Task: estimate the HSE06 on r2SCAN geometries result for an O atom (bonded to 2 In, 1 Ga and 1 Zn; 2.75 Å from the defect) at an O vacancy holding one H (charge +1; as H on metal; the missing O was bonded to 2 In and 1 Ga; nearest metals Ga at 1.9 Å, In at 2.1 Å, In at 2.7 Å, In at 3.5 Å and In at 3.6 Å) in amorphous InGaZnO4 (remark: such values missed their lab check; a learned potential made the glass).
Answer: NQCC C_Q for ¹⁷O 2.58 MHz